Simulation summary

α-cristobalite SiO<sub>2</sub>(101) with 2.4 -OSi(CH3)3 nm⁻² and 2.4 OH nm⁻², etch step (*O)Si(CH3)3 + HI(g) → (*O)SiI(CH3)2 + CH4(g) (HI replacing CH3), 1.63 nm² surface cell
functional: r²SCAN+rVV10
length of the new Si-I bond in the product: 2.48 Å